freestanding (101)-oriented tetragonal ZrO2 (P42/nmc) thin film with a thickness of 5 cation layers, clean surfaces, biaxial strain ε = -1.5%, indices of the 3.6 × 3.6 × 5.2 Å bulk cell / r²SCAN+rVV10 (remark: not checked against measurements) / in-plane σ_bulk parallel to the 7.08 Å cell edge at the same strain (σ > 0 in tension): -3.82 GPa / σ_yy of the identically strained bulk (in-plane y ⊥ 7.08 Å lattice vector, tensile > 0): -2.03 GPa / absolute off-diagonal in-plane stress σ_xy of the equally strained bulk crystal (x ∥ 7.08 Å lattice vector): 0.00 GPa / diagonal component of the surface stress tensor along the 7.08 Å cell edge (tension positive): 4.91 N/m / tension-positive surface stress at right angles to the cell's 7.08 Å side: 4.12 N/m / magnitude of the surface shear stress along the 7.08 Å cell edge: 0.03 N/m